DFT results

Calculations on orthorhombic Al2AsP [Pmc21, no. 26] (pressure: 2 GPa) with r2SCAN meta-GGA yield a longest distance from Al to its first shell of neighbours of 2.440 Å and a change in volume of -2.261 %.

With r2SCAN meta-GGA, we obtain for orthorhombic In2S2Te [Immm, no. 71] a density of states within about 0.2 eV of the Fermi level of 0.207 states/eV per atom.

With HSE06 hybrid DFT, we obtain for tetragonal Ga2MgTi [P4/mmm, no. 123] (under uniaxial strain of -0.8% in the [001] direction) a calculated band gap of 0.00 eV.

Calculations on rhombohedral Cu2Pt3 [R-3m, no. 166] (pressure: 8 GPa) with HSE06 hybrid DFT yield a volume of 13.6 Å³ per atom.